With DFT-r2SCAN, we obtain for polar orthorhombic (Pca2_1) Hf<sub>0.5</sub>Zr<sub>0.5</sub>O<sub>2</sub>, Gd on 6.25% of cation sites, Ti on 3.12% of cation sites, compensating O vacancies on 1.56% of O sites (fully relaxed (zero stress), one Zr<sub>15</sub>Hf<sub>14</sub>Gd<sub>2</sub>TiO<sub>63</sub> SQS realization, single ferroelectric domain, Voigt axes 1 ∥ long lattice vector and 3 ∥ P counted from fluorite) (remark: not checked against measurements) an e31 piezoelectric coefficient of -2.18 C m⁻², an e32 piezoelectric coefficient of -1.68 C m⁻², an e15 piezoelectric coefficient of -0.27 C m⁻² and an e24 piezoelectric coefficient of 0.71 C m⁻². Calculations on polar orthorhombic (Pca2_1) HfO<sub>2</sub>, Y on 12.5% of cation sites, Ge on 6.25% of cation sites, compensating O vacancies on 3.12% of O sites (fully relaxed (zero stress), one Hf<sub>26</sub>Y<sub>4</sub>Ge<sub>2</sub>O<sub>62</sub> SQS realization, single ferroelectric domain, Voigt axes 1 ∥ long lattice vector and 3 ∥ P counted from fluorite) with DFT-PBEsol (remark: not checked against measurements) yield an e31 piezoelectric coefficient of -0.91 C m⁻², an e32 piezoelectric coefficient of -0.96 C m⁻², an e15 piezoelectric coefficient of 0.10 C m⁻² and an e24 piezoelectric coefficient of 0.72 C m⁻². Calculations on polar Pca2₁ Hf<sub>0.5</sub>Zr<sub>0.5</sub>O<sub>2</sub> containing Li on 6.25% of cation sites together with compensating O-site vacancies on 4.69% of O sites (fully relaxed (zero stress), one Hf<sub>15</sub>Zr<sub>15</sub>Li<sub>2</sub>O<sub>61</sub> SQS realization, single ferroelectric domain, Voigt axes 1 ∥ long lattice vector and 3 ∥ P counted from fluorite) with DFT-r2SCAN (remark: not checked against measurements; the polar phase is strongly distorted) yield an e31 piezoelectric coefficient of 0.79 C m⁻², an e32 piezoelectric coefficient of -1.20 C m⁻², an e15 piezoelectric coefficient of 0.17 C m⁻² and an e24 piezoelectric coefficient of 0.85 C m⁻².